Computed values

near-interface O vacancy in SiO2/Si(111), 2.5 Å into the amorphous SiO2 from interface 2, at a site bonded to 2 Si, Fermi level at the VBM of Si, against O2 molecules / r2SCAN (remark: one site in one model; not checked against measurements) / formation energy (charge +2): 7.42 eV / formation energy (charge 0): 5.16 eV